Computed values

Al2ZnFe (P4/mmm) by r²SCAN -> ΔHf -0.12 eV per atom